Q: What does r2SCAN+rVV10 give for clean CoSi2(111) (Si-Co-Si trilayer at the surface) after uptake of 24.6 O/nm² (surface area of 1.10 nm² per cell) (remark: a rebuilt layer, which a real surface needn't reach; the slab may be too thin)?
A: The mean Bader charge before modification of surface Si bonded to 1 O of the added atoms is 0.59 e, the mean net atomic charge (Bader) after modification, surface Si with 1 added O neighbors is 1.08 e, the pre-modification average Si–Co back-bond distance (bonds that remain unbroken) at surface Si sites that bind 1 added O is 2.304 Å and the average length of the unbroken Si–Co back bonds after surface modification, for surface Si atoms with 1 added O attached is 2.341 Å.

Task: estimate the r2SCAN+rVV10 result for AlN(0001) with a 3:4 F:top-layer Al ratio, after substitution of 6.0 N nm⁻² by 3 F apiece (surface area of 1.00 nm² per cell) (remark: a rebuilt layer, which a real surface needn't reach; the polar slab has an unscreened field).
Answer: mean Bader charge before modification of surface Al bonded to 2 F of the added atoms 2.52 e, mean net atomic charge (Bader) after modification, surface Al with 2 added F neighbors 2.57 e, mean bond length before surface modification of the Al–F and Al–N backbonds that stay unbroken (surface Al that binds 2 of the added F atoms) 1.930 Å and avg. length of intact Al–F/Al–N back bonds, after modification, surface Al with 2 added F 1.895 Å

Task: estimate the r2SCAN+rVV10 result for hexagonal La2O3(0001), originally bare, after O-to-F substitution of 7.5 O per nm² at 2 F per replaced O (surface area of 1.20 nm² per cell) (remark: a rebuilt layer, which a real surface needn't reach).
Answer: mean Bader charge before modification of surface La bonded to 3 F of the added atoms 2.08 e, mean net atomic charge (Bader) after modification, surface La with 3 added F neighbors 2.18 e, pre-modification average La–O back-bond distance (bonds that remain unbroken) at surface La sites that bind 3 added F 2.407 Å and average length of the unbroken La–O back bonds after surface modification, for surface La atoms with 3 added F attached 2.416 Å

Task: estimate the r2SCAN+rVV10 result for a rearranged, initially bare monoclinic ZrO2(001) surface in which 2.8 O atoms per nm² have each been replaced by 2 F (surface area of 1.07 nm² per cell).
Answer: mean Bader charge before modification of surface Zr bonded to 2 F of the added atoms 2.61 e, mean net atomic charge (Bader) after modification, surface Zr with 2 added F neighbors 2.70 e, pre-modification average Zr–O back-bond distance (bonds that remain unbroken) at surface Zr sites that bind 2 added F 2.108 Å and average length of the unbroken Zr–O back bonds after surface modification, for surface Zr atoms with 2 added F attached 2.109 Å